Calculated properties

Formula; Case; Theory; Remark; Fermi contact coupling A_iso of ¹⁷O [MHz]; Smallest-magnitude principal value of the ¹⁷O hyperfine tensor [MHz]; Principal ¹⁷O HFCC (middle in magnitude) [MHz]; Principal value of A(¹⁷O) with the largest magnitude [MHz]
low-density amorphous InGaZnO4 (5.24 g/cm³); "O atom (neighbours Ga at 1.85 Å (which has 3 O), In at 2.05 Å (5 O), In at 2.15 Å (5 O); 2.79 Å from the defect) at an O vacancy (charge +1; the missing O was bonded to 1 Ga and 3 Zn; nearest metals Ga at 1.8 Å, Zn at 2.5 Å, Zn at 2.5 Å, Zn at 2.7 Å and Zn at 3.7 Å)"; HSE06 on r2SCAN geometries; "not checked against measurements; a learned potential made the glass; this form is never the stable one in HSE06"; -67.7; -54.2; -55.0; -94.0